Cr$_{2}$FeAl (space group F$\bar{4}$3m), (110) surface, 8.0 Å thick film
functional: optB86b-vdW
remark: doubtful
calculated band gap E$_{g}$: 0.00 eV

La2Y2Al3Ga (space group P-4m2)
functional: MGGAC
calculated band gap E$_{g}$: 0.00 eV

BaMnFeAs$_{2}$ (space group I$\bar{4}$m2), (100) surface, 3.9 Å thick film
functional: HSE03
calculated band gap E$_{g}$: 0.00 eV

ScOsGe (space group P-62m), (10-10) surface, 18.0 Å film
functional: DFT-HSE06
calculated band gap E$_{g}$: 0.00 eV

CoNiCu$_{3}$Al$_{5}$ (space group P4mm), (110) surface, 8.2 Å thick film
functional: HSEsol
calculated band gap E$_{g}$: 0.00 eV

HfNi6Zn (space group P-6m2)
functional: DFT-HSE06
calculated band gap E$_{g}$: 0.00 eV

Cs$_{2}$K$_{2}$HgSb$_{2}$ (space group R$\bar{3}$m), (11$\bar{2}$0) surface, 15.2 Å thick film
functional: HISS
calculated band gap E$_{g}$: 1.15 eV

V2Se3 (space group P-1), (110) surface, 8.0 Å film
functional: DFT-HSE06
remark: not the ground state; doubtful
calculated band gap E$_{g}$: 0.90 eV

ordered Hf$_{0.5}$Ti$_{1.5}$Cu (space group P4mm), (110) surface, 8.4 Å thick film
functional: HISS
calculated band gap E$_{g}$: 0.00 eV

K$_{3}$OBr (space group P4/mbm), (100) surface, 14.5 Å thick film
functional: DFT-HSE06
calculated band gap E$_{g}$: 1.52 eV

VMo3Ru12 (space group Imm2)
functional: DFT-PBEsol
calculated band gap E$_{g}$: 0.00 eV

CaCo$_{4}$As$_{2}$ (space group P4$_{2}$/mnm), (001) surface, 9.0 Å thick film
functional: DFT-HSE06
calculated band gap E$_{g}$: 0.00 eV